Calculated properties

Q: What does SCAN give for FeNi3 in Pmmm?
A: The density of states N(E) averaged over approximately E_F ± 0.2 eV is 0.686 states/eV per atom, the average Fermi velocity is 4.072 10⁵ m/s, the degree of spin polarisation around E_F is -61.01 % and the maximum site-projected spin moment is 2.984 μ_B.
In experiments on Fe0.25Ni0.75 (Pm-3m), the ordered moment is 3.1 μB (single crystal, for Fe, 300 K, atomically ordered, neutron scattering).

Task: estimate the MACE-MPA-0 (machine-learned potential) result for InSnTe2 in P4/mmm (+0.5% biaxial strain in the (001) plane) (remark: without LO-TO splitting).
Answer: highest optical phonon frequency at Γ 81 1/cm

Task: estimate the LDA result for ReS4Zr in P-6m2.
Answer: density of states N(E) averaged over approximately E_F ± 0.2 eV 0.595 states/eV per atom

Q: What does PBEsol give for eulytite (Bi4O12Si3)?
A: The formation enthalpy is -2.04 eV atom⁻¹.

Q: What does PBE give for ordered W0.5Mo0.5N in Pmm2?
A: The mean atomic volume is 10.3 A^3/atom.

Q: What does PBE give for MoN2Nb in P-6m2 (+1.6% uniaxial strain along [0001], other dimensions held)?
A: The ⟨d_NN⟩ is 2.197 Å, the shortest center-to-vertex distance in the Mo coordination polyhedron is 2.188 Å and the distance from molybdenum to the furthest atom in its first coordination sphere is 2.188 Å.

Task: estimate the PBE result for ordered Hf0.25Zr0.25Ti0.5O2 in Pm (+0.8% biaxial strain in the (001) plane).
Answer: unit-cell edge length a 6.315 Å, lattice constant b 3.956 Å, c 9.225 Å, mass density 3.555 g/cm3, ⟨d_NN⟩ 1.901 Å and shortest center-to-vertex distance in the Hf coordination polyhedron 1.963 Å

Q: What does PBEsol+U give for half-Heusler BiNiSc?
A: The bulk modulus is 102 GPa.

Q: What does LDA give for O9TeW2 in Cm (remark: doubtful: it includes the strain energy of another functional's geometry)?
A: The energy relative to the Cmmm ordering is -13.73 meV atom⁻¹.

Q: What does WC give for Bi2GeSe2Te2 in R-3m (remark: doubtful: it includes the strain energy of another functional's geometry)?
A: The formation enthalpy is -0.04 eV atom⁻¹.

Q: What does PBEsol+U give for gahnite (Al2O4Zn) (+2.4% biaxial strain in the (001) plane)?
A: The reciprocal of the direction-averaged inverse hole effective mass is 1.402 mₑ.

Task: estimate the MACE-MPA-0 (machine-learned potential) result for CdSnO3 in R3m.
Answer: C11 128.3 GPa, C12 157.2 GPa, C13 96.54 GPa, C33 202.6 GPa and C44 20.04 GPa

Q: What does PBEsol give for CuGaO2 in P3m1?
A: The formation enthalpy is -1.06 eV atom⁻¹.

Q: What does PBEsol give for Ge3Pb3Sn4 in Imm2?
A: The density of states N(E) averaged over approximately E_F ± 0.2 eV is 0.186 states/eV per atom.

Task: estimate the PET-OMat-S (machine-learned potential) result for FeCoPtNi in Pmmm (+2% biaxial strain in the (001) plane).
Answer: elastic strain energy 7.858 meV atom⁻¹ and mean in-plane stress (negative in compression) 4.842 GPa

Q: What does PBE give for ordered CrW0.5Mo0.5N2 in P3m1 (+1.6% biaxial strain in the (0001) plane)?
A: The strain along the (0001) plane normal is -0.792 %.

Q: What does PBE give for Al2CuTi3 in P2/m (+2% biaxial strain in the (001) plane)?
A: The density of states N(E) averaged over approximately E_F ± 0.2 eV is 1.008 states/eV per atom, the degree of spin polarisation around E_F is -3.15 %, the maximum site-projected spin moment is 0.306 μ_B, the elastic strain energy is 8.150 meV atom⁻¹ and the mean in-plane stress (negative in compression) is 4.139 GPa.

Q: What does EAM (force field) give for Co4MoTi in F-43m (remark: without LO-TO splitting)?
A: The highest optical phonon frequency at Γ is 416 1/cm.

Q: What does PBEsol give for BiSe in P6_3/mmc (remark: doubtful: it includes the strain energy of another functional's geometry)?
A: The E − E(P-3m1) is 155.3 meV atom⁻¹.

Q: What does PBE give for C2PbSi in P3m1 (-3% biaxial strain in the (0001) plane)?
A: The strain along the (0001) plane normal is 0.862 %.

Task: estimate the r2SCAN result for CoP2O4 in P42/mbc.
Answer: maximum site-projected spin moment 2.680 μ_B

Task: estimate the PBE result for CaMnN2 in P6_3/mmc (+1% biaxial strain in the (11-20) plane).
Answer: mean atomic volume 11.1 A^3/atom

Q: What does HSE06 give for O6PbSrTi2 in P4/mmm (at 20 GPa)?
A: The computed minimum vertical band gap is 2.626 eV.

Q: What does HSE06@PBE give for ordered SnS0.5Se1.5 in P-3m1 (at 1 GPa)?
A: The computed minimum vertical band gap is 1.596 eV.